| Formula | Symmetry | Case | Theory | Remark | Ionization potential [eV] |
|---|---|---|---|---|---|
| ordered In₀.₅Ga₀.₅Se₀.₅Te₀.₅ | P6₃mc | isolated sheet, layer number N = 1 | HISS+SOC | doubtful | 6.38 |
| SnPbSSe (0 1 0) | Cm | 6.3 Å thick film | HSE06 | - | 4.63 |
| ordered In₀.₅Ga₀.₅S₀.₇₅Se₀.₂₅ | - | isolated sheet | LAK | doubtful | 6.56 |
| Fr₃As (0001) | P6₃/mmc | 5.7 Å thick film | r2SCAN+D3(BJ)+SOC | - | 1.75 |
| NbRbFr₂Te₄ (1 0 0) | I4̄2m | 18.4 Å thick film | r²SCAN | doubtful: the cells may differ in a second way, such as a distortion that only some of them made, so their differences needn't come from the stated change | 4.97 |
| Al₂MgGeO₆ (1 0 0) | C2/c | 7.9 Å thick film | HISS | - | 9.24 |
| Pb₂SrO₂Cl₂ | C2/m | isolated sheet, 3-layer stack | r²SCAN | - | 6.16 |
| ordered InSe₀.₅S₀.₅ | Imm2 | isolated sheet, 2-layer stack | rVV10 | - | 5.97 |
| BiCaBS₄ | C2/m | isolated sheet, 2-layer stack | HSE06+D3 | - | 6.57 |
| AlBN₂ (1 0 0) | P4̄m2 | 4.2 Å thick film | r²SCAN | - | 5.54 |
| InTaO3 | C2/m | (110) surface, 12.5 Å film | LDA | - | 5.94 |
| Pb5STe4 | R-3m | (11-20) surface, 6.7 Å film | rSCAN | - | 4.49 |
| PtGaS | P21 | (100) surface, 11.0 Å film | HSE06 | - | 5.39 |
| ordered W₀.₅Mo₀.₅S₀.₅Se₁.₅ | P2₁/m | isolated sheet, layer number N = 1 | LDA | doubtful | 5.78 |
| PtSSe | R3̄m | isolated sheet, layer number N = 1 | MS1 | doubtful | 5.73 |
| RhTeBr | C2/m | sheet, 3 layers | TASK | - | 5.22 |